Calculated properties

Compound  Symmetry  Case  Method  Remark  Result
alpha-tellurium dioxide  No. 92  interstitial Au (Au_i)  G0W0@r2SCAN + r2SCAN relaxation energies  a lower state may be missing; spin-orbit coupling matters here, and is left out; less sure for a partly filled d or f shell; the carriers may be the host's own; an unsure finite-size correction; a charge may not be stable; the host's gap may be too narrow; not converged with the cell's size; not checked against measurements  (3+/2+) thermodynamic transition level above the valence band edge 1.05 eV
zirconium carbide  No. 225  Ge hopping between interstitial positions  optB86b-vdW on r2SCAN geometries  not checked against measurements  barrier to long-range 3D migration 3.07 eV; formation energy of the highest transition state for Ge migration, referenced to bulk Ge 8.63 eV; true interstitial energy above the ground-state configuration on a host lattice site 1.39 eV; direct interstitial hopping barrier (no intermediate substitutional configuration) 1.68 eV
P6₃mc phase of InN with 2.78% of its indium atoms replaced by tin (8.9×10²⁰ cm⁻³)  -  non-SOC calculation, ordered array of neutral impurities, host at its undoped r2SCAN lattice constants  TASK on r2SCAN geometries  the same calculation in HSE06 missed its lab check  theoretical Eg(charged) − Eg(neutral) for the undoped host with as many extra electrons in jellium -0.047 eV; shift of the absorption edge to higher energy in the dopant-free host with the same number of extra electrons in jellium 1.662 eV; optical effective mass m*_opt of the dopant-free host with as many extra electrons and a uniform neutralizing background 0.391 m_0; unscreened Drude plasma energy with the dopants replaced by jellium at the same free-electron density 1.77 eV
beta-gallium(III) oxide  No. 12  Be incorporated on the Ga sublattice (Be_Ga), charge +1, spin 1, on the Ga site with 4 O at a mean 1.84 Å, about C1 symmetry, nucleus: O with 3 Ga at 1.87 to 1.99 Å, 4.65 Å from the atom with the most spin  DD-PBE0 on HSE06 geometries  a lower, rearranged state exists  isotropic ¹⁷O HFCC -23.8 MHz; anisotropic ¹⁷O hyperfine coupling constant b (A∥ = a + 2b) -17.4 MHz; ¹⁷O CQ 1.79 MHz; atomic spin population (Voronoi partitioning) 0.203 electrons
monoclinic zirconium dioxide  No. 14  Nb-Ge pair (Nb_Zr–Ge_Zr), charge 0, spin 1/2, about C1 symmetry, nucleus: Zr with 7 O at 2.05 to 2.28 Å, 3.65 Å from the atom with the most spin  HSE06  hardly checked against measurements for such a metal; this charge is never the stable one; the isotropic part is numerically unsure by about 3 MHz; the isotropic part lacks core polarization  ⁹¹Zr hyperfine interaction tensor eigenvalue closest to zero -5.45 MHz; ⁹¹Zr principal hyperfine coupling constant of intermediate magnitude -6.07 MHz; largest-magnitude principal value of the ⁹¹Zr hyperfine tensor -10.1 MHz
gas-phase abstraction Rh(MeCp)(chd) + Br → Rh(cyclo[CH2CHCHCHCHCH])(MeCp) + HBr  -  chd: 1,3-cyclohexadiene  PBE0-D3(BJ)//ωB97X-D3(BJ)  the same calculation in ωB97M-V missed its lab check on transition metals' reaction enthalpies  ΔHr(T = 298 K) -22.0 kJ mol⁻¹
amorphous GaZnO_x (Ga/Zn = 1/1)  -  O atom (bonded to 1 Ga and 3 Zn at 1.92 to 2.18 Å), sample 4, generated by quenching, no defect introduced  r2SCAN  such values missed their lab check; a learned potential made the glass  C_Q(¹⁷O) -2.47 MHz; quadrupole asymmetry parameter η 0.71
cubic yttria  -  N-N pair (N_O–N_O), charge +3, spin 1/2, about C1 symmetry, nucleus: N with 1 N at 1.18 Å and 3 Y at 2.42 to 2.78 Å, part of the defect, 1.18 Å from the atom with the most spin  r2SCAN on HSE06 geometries  in a test radical the isotropic part was over 25% off the all-electron value  a_iso(¹⁴N) 16.1 MHz; ¹⁴N dipolar HFCC A_dip (A∥ = A_iso + 2A_dip) 23.4 MHz
decomposition of SiCl2N(C(CH3)(NCH(CH3)2))(CH(CH3)2)* to iPr-amd* and SiCl2* on the Ni/Si termination of NiSi(010) (b < a < c axis convention)  -  iPr-amd: N,N'-diisopropylacetamidinate  rev-vdW-DF2  not checked against measurements  energy of reaction with all species adsorbed separately -0.79 eV
As at the Cu(111)/TiN(111) coincidence interface with N-terminated TiN  -  solute on an Cu site, 0.8 Å from the interface, 0.66 nm²/solute, 4:3 matched surface cells, rotated 30°, TiN strained by -2.4%/-2.4%  r2SCAN  not checked against measurements; an idealized interface, with no sites tried inside the TiN  E_seg relative to a substitutional site in bulk Cu (negative if bound) 0.71 eV
structurally rearranged amorphous Si3N4 surface bearing NH2 and NH groups  -  one impact of a neutral 5 eV H atom, incident along the normal, aimed at a point 0.1 Å from the highest Si atom, on a line that passes 0.60 Å from H 0.7 Å above the top and 0.66 Å from N at the top, slab at 0 K  r2SCAN molecular dynamics  one trajectory, not a mean; a learned potential made the glass  end-of-run kinetic energy of the non-escaping atoms at t = 234 fs 1.55 eV; final potential energy gain after 234 fs 1.87 eV; energy transferred to the surrounding solid, modelled by damping, over the full 234 fs trajectory 0.24 eV
the reaction Hf(CH3O)(MeCp)2(CH3)(NH)* → Hf(CH3O)(MeCp)2(NH)* + CH3* on Hf/N-terminated HfN(100)  -  -  rev-vdW-DF2  -  length of the breaking Hf-C bond in the transition state 2.74 Å; abs(ν_imag) at the TS, rigid slab 56 1/cm; net Bader charge on the adsorbate in the activated complex -1.45 e; E_ZPE(TS) − E_ZPE(IS) 0.00 eV
diffusion of Cl along the fcc Ag Σ5 (210)[001] symmetric tilt GB  -  -  r2SCAN  this method missed its lab check  substitutional Cl energy relative to the most stable Cl site there 0.00 eV; relative stability of the Cl_Ag–V_Ag pair (energy above the most stable Cl state there) 0.17 eV; E(Cl interstitial or interstitialcy) − E(most stable Cl state there) 0.35 eV
reaction OH* → H* + O* on Al/Cu-terminated θ-CuAl2(101)  -  -  optB88-vdW//rev-vdW-DF2  the same calculation in rev-vdW-DF2 missed its lab check  activation energy from the adsorbed reactant 0.78 eV
iridium oxide  No. 136  interstitial N (N_i), most stable site: N substituting for O with the O atom pushed out, N with 1 O neighbours, O atoms relaxed off their lattice sites  r2SCAN  -  nearest N–O separation 1.31 Å; d(N–V_O) with the vacancy at the nearest ideal O site 0.12 Å
Ge(100)-(2×1), with one H on each dimer atom  -  reaction Ge-H* + ZrCp(NMe2)3 → Ge-NMe2* + ZrH(C5H5)(NMe2)2 (ligand's swap with surface hydrogen), 1.28 nm² cell  transition-state theory on ωB97M-V//r2SCAN+rVV10  not checked against measurements; a lower path may exist; the products lie above the transition state; this method's largest rise lies between other states  log₁₀ of the first-order rate constant for reaction from the adsorbed state, in s⁻¹, at 100 °C -1.2; log₁₀ of the first-order rate constant for reaction from the adsorbed state, in s⁻¹, at 200 °C 1.5; log₁₀ of the first-order rate constant for reaction from the adsorbed state, in s⁻¹, at 300 °C 3.3; log₁₀ of the first-order rate constant for reaction from the adsorbed state, in s⁻¹, at 400 °C 4.6